First-principles data

C8H10ClN3O (P-1), at a pressure of 1.5 GPa by rVV10 (remark: without LO-TO splitting) -> highest zone-center phonon 3429 cm⁻¹
Al4NAsSb2 (P3m1) by PET-OMat-S (machine-learned potential) (remark: without LO-TO splitting) -> highest zone-center phonon 668 cm⁻¹
BePb3S4 (I-42m) by PBEsol (remark: without LO-TO splitting) -> highest zone-center phonon 432 cm⁻¹
Nb4CrOsB4 (P4/m) by PET-OMat-S (machine-learned potential) (remark: without LO-TO splitting) -> highest zone-center phonon 607 cm⁻¹
Ti8V (I4/mmm) by PET-OMat-S (machine-learned potential) (remark: without LO-TO splitting) -> highest zone-center phonon 221 cm⁻¹
Ag2HgSiS4 (Pmn21) by PBEsol (remark: without LO-TO splitting) -> highest zone-center phonon 508 cm⁻¹
Li4RhAg3 (R-3m) by PET-MAD-S 1.6 (machine-learned potential) (remark: without LO-TO splitting) -> highest zone-center phonon 429 cm⁻¹
Cd3Hg3SSe5 (Cm) by MACE-MPA-0 (machine-learned potential) (remark: without LO-TO splitting) -> highest zone-center phonon 237 cm⁻¹